Calculated properties

With r2SCAN on HSE06 geometries, we obtain for Al on La's site next to interstitial O in hexagonal La2O3 [P-3m1] (charge +1, spin 1/2, about C1 symmetry, nucleus: O with 1 Al at 1.83 Å and 3 La at 2.49 to 2.58 Å, 2.4 Å from the atom with the most spin) a nuclear quadrupole coupling constant of ¹⁷O of -1.51 MHz and a spin-up minus spin-down electron count in the atom's Voronoi cell of 0.137 electrons. Calculations on the band of the rock of CH3 bonded to N (the 4th highest in wavenumber of 4 such; 5 modes per cell) at the reacting site after the step SiMe2(NMe2)2 → SiMe2(NMe2)* + NMe2* on clean alpha-Al₂O₃ (0001) (1.4 nm² surface cell) with PBEsol (remark: such values missed their lab check in r2SCAN+rVV10; other bonds also changed, which the equation doesn't show; the product may have lower forms) yield an intensity-weighted centroid of the harmonic frequencies of 1087 cm^-1. With HSE06, we obtain for a V_N–H complex near the Si₃N₄/polar GaN interface (at a depth of 1.4 Å in GaN, measured from interface 1 between its Ga face (0001) and Si₃N₄) (remark: one site in one model; the passivant doesn't stay bonded at the defect; the defect moves or rebonds away from this site; its depth differs with its charge) a net spin magnetic moment in charge state -2 of 0.00 Bohr magnetons, a H–N bond length, the shortest bond of the H atom, in charge state -2 of 1.022 angstrom and a Q(H) from IAO analysis, charge state -2 of 0.31 e. Calculations on the dissociation of adsorbed Ta(CH₃O)₄N to adsorbed Ta(CH₃O)₃N and CH₃O on N-terminated ε-TaN(101̄1) with harmonic transition-state theory on r2SCAN+rVV10//rev-vdW-DF2 (remark: the same calculation in rev-vdW-DF2 missed its lab check on barriers) yield a log₁₀ of the forward rate constant kf (s⁻¹) at 200 °C of 11.4, a log₁₀ of the forward rate constant kf (s⁻¹) at 300 °C of 11.8, a log₁₀ of the forward rate constant kf (s⁻¹) at 400 °C of 12.0 and a log10 of the reverse rate constant in s⁻¹ at 300 °C, per site at unit coverages of 0.0. Calculations on a complex of a sulfur atom occupying an oxygen lattice site and a silicon vacancy in alpha-quartz silica [P3₂21] (lowest-energy structure taken separately for each charge) with DD-r2SCAN (remark: not checked against measurements) yield a (2−/0) charge transition level above the VBM of 7.18 eV. Calculations on an S atom (bonded to C, and to 2 Mo of the surface) of intact adsorbed COS on bare Mo(110) (coverage 0.89 per nm²) with r2SCAN+rVV10 (remark: partly dissociated, with a bond stretched by over 18%; at best metastable, as a reacted form is lower) yield an interatomic distance between bonded S and C atoms of 1.86 angstrom, a minimum adsorbate–substrate bond length d(S–Mo) of 2.43 angstrom, a longest S–Mo bond length to the surface of 2.50 angstrom and a vertical distance above the highest heavy atom of the adsorbate-free surface of 2.1 angstrom. With HSE06, we obtain for a complex of a tin atom occupying a gallium lattice site and the nitrogen self-interstitial in wurtzite gallium nitride [P6₃mc] (lowest-energy structure taken separately for each charge) (remark: the pair may not be bound; not checked against measurements) a charge-state +2 relaxation volume, Fermi level pinned to the valence band edge of 20.2 Å^3, a relaxation volume in charge state +2 with the Fermi level at the conduction band minimum of 32.4 Å^3, a rate of change of the formation energy with equibiaxial tensile strain in (001), charge +2, Fermi level at the top of the valence band of -486 meV/%, a lowest slope of formation energy vs. tensile strain among defect orientations, uniaxial stress along [100], charge +2, Fermi level at the valence band maximum of -190 meV/% and a max. dE_f/dε over orientations (uniaxial stress ∥ [100], tensile ε > 0, q = +2, EF = E_VBM) of -116 meV/%. Calculations on a Cl atom (bonded to Hf; one of 2 alike) of intact adsorbed HfCl4 on bare zinc-blende ZnS(110) (surface coverage 0.82 nm⁻²) with r2SCAN ΔSCF on r2SCAN+rVV10 geometries (remark: not checked against measurements) yield a Cl 2p3/2 binding energy shift relative to Cl bonded to Hf in gas-phase HfCl₄ of -1.94 eV, an initial-state contribution to the Cl 2p3/2 core-level shift relative to Cl bonded to Hf in gas-phase HfCl₄ of -0.63 eV and a final-state component ΔE_final of the Cl 2p3/2 shift from Cl bonded to Hf in HfCl₄ gas of -1.31 eV. Calculations on 4H-SiC (space group P6₃mc) in which Zn replaces 2.78% of the C atoms (1.3×10²¹ cm⁻³) (uncharged dopants in a regular array, each on a hexagonal site next to 4 silicon atoms, r2SCAN lattice as before doping, 3m symmetry at the dopant, SOC ignored) with HSE06 on r2SCAN geometries (remark: not checked against measurements; another form is close in energy, and other methods may prefer it) yield a theoretical mean energy of the second-lowest minority-spin in-gap impurity band relative to the VBM of 2.43 eV, a theoretical E_min − E_VBM of the second-lowest minority-spin in-gap impurity band of 2.14 eV, a theoretical E_top − E_VBM of the second-lowest minority-spin impurity band in the gap of 3.29 eV, an occupation fraction of the 2nd-lowest minority-spin gap-state band of 0.0 %, a localization on Zn of the next-to-lowest minority-spin impurity band in the gap of 29 % and a contribution from atoms neighbouring the Zn impurity to the second-lowest-lying minority-spin defect band in the gap of 34 %. Calculations on a Zn atom (bonded to 4 O; 3.79 Å from the defect) at interstitial H (charge +1; as a hydroxyl; nearest metals In at 2.4 Å, Zn at 2.4 Å, In at 2.7 Å, Zn at 2.7 Å and In at 2.7 Å) in amorphous indium-zinc oxide (1:1 In:Zn) with LAK on r2SCAN geometries (remark: such values missed their lab check; a learned potential made the glass) yield a nuclear quadrupole coupling constant C_Q of ⁶⁷Zn of 23.8 MHz. With r2SCAN, we obtain for Si (silicon) [P6₃/mmc] (hexagonal-diamond structure, in shear on (0001) along [1-100], other stresses relaxed) a d_min(Si–Si) at peak stress (neighbor pairs of the unstrained lattice) of 2.3 angstrom and a max. Si-Si interatomic distance at max. stress (zero-strain neighbor list) of 2.43 angstrom. With HSE06, we obtain for Cl on O's site in amorphous In-Ga oxide (In:Ga = 3:1) (at an O site originally bonded to In at 2.15 Å, In at 2.16 Å, In at 2.17 Å, In at 2.21 Å) (remark: a learned potential made the glass; not checked against measurements; one site in one model; includes a lasting rearrangement of the glass) a Fermi level, counted upwards from the conduction band minimum, at which the ion takes two electrons and parts into a neutral O vacancy and a distant ion (charge +1) of 1.10 eV. With r2SCAN+rVV10, we obtain for the etch step (*Ge)(*Si)GeCl2 + Cl(g) → (*Si)GeCl3 + *Ge• (Cl• breaking the Ge-Ge back bond; once the site has reacted with 1 Cl2) on Si₀.₅Ge₀.₅(100)-(2×1), with one Cl on each dimer atom (at a site where one Ge atom starts bonded to Cl at 2.18, Cl at 2.27, Si at 2.44, Ge at 2.53 Å, 1.22 nm² cell) (remark: this method missed its lab check on barriers; includes the strain of a crowded layer; one random arrangement of the alloy; semilocal DFT tends to lower or remove radicals' barriers; the saddle may be that of another motion) a reaction barrier with respect to the adsorbed reactant of 0.11 eV and a reverse activation barrier, Ea,rev of 1.77 eV. Calculations on a complex of a gallium atom occupying a titanium lattice site and hydrogen in an interstitial position in rutile (titanium dioxide) (charge -1, spin 1/2, about C1 symmetry, nucleus: O with 3 Ti at 1.87 to 2.04 Å, 2.04 Å from the atom with the most spin) with DD-PBE0 on HSE06 geometries (remark: the sign means little, as η is near 1) yield a nuclear quadrupole coupling constant of ¹⁷O of 1.20 MHz. Calculations on C on Si's site next to Hf on Si's site in β-Si3N4 [P63/m] (charge +1, spin 1/2, about C1 symmetry, nucleus: Si with 4 N at 1.73 to 1.74 Å, 1.73 Å from the atom with the most spin) with DD-PBE0 on HSE06 geometries (remark: the isotropic part lacks core polarization) yield a ²⁹Si isotropic hf coupling (Axx + Ayy + Azz)/3 of 29.5 MHz and an axial component b of the ²⁹Si hyperfine tensor (A∥ = a + 2b) of 0.66 MHz. Calculations on a Cl atom (in Cl3Si; bonded to Si; one of 3 alike) of the adsorbed product of the step SiCl4 → SiCl3* + Cl* on clean Al(111) surface (surface coverage 0.91 nm⁻²) with RPBE ΔSCF on r2SCAN+rVV10 geometries (remark: its lab check passed, but had no case like this; the product may have lower forms) yield a Cl 2p3/2 binding energy (referenced to the Fermi level, calibrated to one measured line) of 199.24 eV.